Computed values

compound, space group, system, method, result
WRu4Co3, Cmm2, under an applied pressure of 1.5 GPa, PBEsol+DMFT, largest long-lived d-shell local moment in the paramagnetic state 0.335 μB; max. instantaneous d moment 1.551 μB; quasiparticle mass enhancement factor m*/mb 1.417
CaFeSi2, Cmcm, -, PBEsol+DMFT, largest long-lived d-shell local moment in the paramagnetic state 0.556 μB; max. instantaneous d moment 1.721 μB; quasiparticle mass enhancement factor m*/mb 1.530
CoInNi4, Pm, -, PBEsol+DMFT, largest long-lived d-shell local moment in the paramagnetic state 1.224 μB; max. instantaneous d moment 1.713 μB; quasiparticle mass enhancement factor m*/mb 2.884
Ni2Ru3, Immm, -, PBEsol+DMFT, largest long-lived d-shell local moment in the paramagnetic state 0.194 μB; max. instantaneous d moment 1.588 μB; quasiparticle mass enhancement factor m*/mb 1.410
CrPd2, P21/m, -2.4% biaxial strain in the (001) plane, PBEsol+DMFT, largest long-lived d-shell local moment in the paramagnetic state 3.993 μB; max. instantaneous d moment 4.138 μB
Y2RuZnC, P4/mmm, (100) in-plane biaxial strain of -1%, PBEsol+DMFT, largest long-lived d-shell local moment in the paramagnetic state 0.062 μB; max. instantaneous d moment 1.515 μB; quasiparticle mass enhancement factor m*/mb 1.042
Tl2MnSiS4, I-42m, -, PBEsol+DMFT, largest long-lived d-shell local moment in the paramagnetic state 4.786 μB; max. instantaneous d moment 4.808 μB
MoZrV2Se8, P2/m, under an applied pressure of 1 GPa, PBEsol+DMFT, largest long-lived d-shell local moment in the paramagnetic state 0.811 μB; max. instantaneous d moment 1.981 μB; quasiparticle mass enhancement factor m*/mb 1.578